rhombohedral Y4Zn3Ga [R-3m, #166] by DFT (PBEsol) => formation energy -0.4 eV/atom
cubic YAuCuIn [F-43m, #216] by HSE06 hybrid DFT (remark: doubtful: it includes the strain energy of another functional's geometry) => formation energy -0.6 eV/atom
monoclinic In2Al3GaP4As2 [C2, #5] by optB88-vdW (remark: doubtful: it includes the strain energy of another functional's geometry) => formation energy -0.5 eV/atom
rhombohedral La2GeI2 [R-3m, #166] by MACE-MPA-0 (machine-learned potential) (remark: doubtful: it includes the strain energy of another functional's geometry) => formation energy -1.4 eV/atom
Rb2LiAlH6 [Fm-3m] by DFT-LDA (remark: doubtful: it includes the strain energy of another functional's geometry) => formation energy -0.5 eV/atom
rhombohedral Cs4RbCuSb2 [R-3m, #166] by DFT-LDA (remark: doubtful: it includes the strain energy of another functional's geometry) => formation energy -0.4 eV/atom
thortveitite-type Sc2Si2O7 by HSE06 hybrid DFT => formation energy -3.4 eV/atom
tetragonal Ba2Au5Sb3 [P-4m2, #115] by r2SCAN meta-GGA => formation energy -0.5 eV/atom
HfAuAg [P4/nmm] by TM (remark: doubtful: it includes the strain energy of another functional's geometry) => formation energy -0.3 eV/atom
rhombohedral SnSi3C [R3m, #160] by r2SCAN+SOC (remark: doubtful: it includes the strain energy of another functional's geometry) => formation energy 0.5 eV/atom
trigonal PdNiIn3 [P-3m1, #164] by DFT-LDA (remark: doubtful: it includes the strain energy of another functional's geometry) => formation energy -0.3 eV/atom
MnRuIrGe [F-43m] by r2SCAN meta-GGA => formation energy -0.4 eV/atom
monoclinic Hf4ZrSe8Te2 [Cm, #8], sheet, 1-layer slab by r2SCAN+D3(BJ) => formation energy -1.4 eV/atom
Ti4WGe3 [I4/mcm] by PET-OMAD-S (machine-learned potential) => formation energy -0.6 eV/atom
tetragonal Y4Au5In [P4/mmm, #123] by HSE06 hybrid DFT (remark: doubtful: it includes the strain energy of another functional's geometry) => formation energy -0.8 eV/atom
monoclinic BaV2O6 [C2/m, #12] by r2SCAN meta-GGA => formation energy -2.8 eV/atom; vs observed: BaV2O6 (C222): formation enthalpy = -2282 kJ/mol (298 K)